With a mean-field microkinetic model on rev-vdW-DF2 (worse than guessing on published processes), we obtain for thermal ALD of Mo on Mo(110) in ABC cycles (A = MoHCp(CO)3, B = O2, C = CH3OH) (doses: 10 Pa for 2 s then 100 Pa for 10 s then 100 Pa for 10 s, with 5 s purges) (remark: this model missed its lab check; the model has no sink for the precursor's carbon, so any that stays limits growth; saturation is unsure, as dense layers rebuild the surface; no growth of Mo, with solid MoO2 favoured; that may be false, as this functional puts deposition too far uphill) a net per-cycle Mo growth at 100 °C of 0.00 atoms/nm².